{"formula": "film of Tm2O2S(0001) on MoO3(100)", "xc": "r²SCAN+rVV10", "work per unit area to separate the interface into two free surfaces [J/m2]": 0.334, "shortest interatomic distance across the interface [Å]": 2.48, "interface dipole potential step ΔV [eV]": -0.933}
{"formula": "Bi2Al4O9(010) on Bi2Te2S(0001)", "xc": "r²SCAN+rVV10 with HSE06 band edges", "hole barrier from the film into the substrate [eV]": -1.00, "electron barrier from the substrate into the film [eV]": 2.62}